DFT results

methylated a-SiO2 (SiOCH model) with 2.8 Si-CH3 and 1.4 OH per nm², reaction O-H* + RuCpEt(CO)2 → O-RuEt(CO)2* + CpH (RuCpEt(CO)2 = dicarbonyl(cyclopentadienyl)(ethyl)ruthenium) at a full inhibitor layer of bis(dimethylamino)dimethylsilane (bound by SiMe2(NMe2)2 + H* → SiC4H12N* + C2H7N; 0.7 per nm²), 1.45 nm² cell, gas at 10 Pa | transition-state theory on r²SCAN+rVV10 (remark: not checked against measurements; one patch of a glass that a learned potential made; the slab may have a lower form; with estimated vibrations) | log10 of the net turnover frequency in s⁻¹ at 150 °C, neglecting competing reactions: -17.6 | log10 of the net turnover frequency in s⁻¹ at 250 °C, neglecting competing reactions: -13.6 | log10 of the net turnover frequency in s⁻¹ at 350 °C, neglecting competing reactions: -11.0